single gas-phase pair of neutral Ni and Mo atoms, lowest electronic state found, head-on collision, by centre-of-mass energy
functional: scalar-relativistic r2SCAN
remark: not checked against measurements
minimum internuclear distance at a collision energy of 1000 eV: 0.602 Å
minimum internuclear distance at a collision energy of 3000 eV: 0.4241 Å